Formula & Symmetry & Theory & Superconducting temperature at other mu star (0.10) [K] & Superconducting temperature at other mu star (0.16) [K] \\
\hline
Sc$_4$Sb$_3$Se & Cmmm, no. 65 & r2SCAN & 0.00 & 0.00 \\
Rh2GeAs & Pmc21 & r2SCAN & 0.00 & 0.00 \\
B11 ZrAg & P4/nmm & r2SCAN & 0.00 & 0.00 \\
WTi & Amm2, no. 38 & PBEsol with spin–orbit coupling & 4.9 & 2.1 \\
SrRu2As2 & I4/mmm & r2SCAN & 0.18 & 0.00 \\
stage-1 potassium graphite & - & r2SCAN & 3.4 & 0.52 \\
Ni$_2$B (dinickel boride) & I4/mcm, no. 140 & r2SCAN & 0.00 & 0.00 \\
Ta$_2$Te$_3$ & C2/m, no. 12 & r2SCAN & 1.0 & 0.27 \\
Ga$_3$Rh$_2$Ru & P4/mmm, no. 123 & r2SCAN & 0.00 & 0.00 \\
PdLaSi & I4$_1$md, no. 109 & r2SCAN & 5.8 & 3.0 \\
α-PdBi2 & C2/m & r2SCAN & 1.5 & 0.60 \\
Pt$_5$ScSi & P4/mmm, no. 123 & PBEsol with spin–orbit coupling & 0.00 & 0.00 \\
ordered Hf$_{0.125}$Ti$_{0.875}$N & Fm$\bar{3}$m, no. 225 & r2SCAN & 16 & 9.8 \\
Bi4InSe7 & P-3m1 & PBEsol with spin–orbit coupling & 20 & 17 \\
ThCr2Si2-type SrCo2Si2 & I4/mmm & r2SCAN & 0.00 & 0.00 \\
CrB-type NbB & Cmcm & r2SCAN & 0.00 & 0.00 \\